Computed values

- CaAcI5 in P2/m: HSE06 hybrid DFT computed minimum direct energy gap 3.11 eV
- K2CdO2 in I4/mmm: r2SCAN meta-GGA computed minimum direct energy gap 2.12 eV
- indium monophosphide: HSE06 hybrid DFT computed minimum direct energy gap 1.42 eV; vs lab value: band gap 1.3 eV (sphalerite)
- rhodium(III) oxide hydroxide in R-3m, No. 166: r2SCAN+rVV10 computed minimum direct energy gap 1.84 eV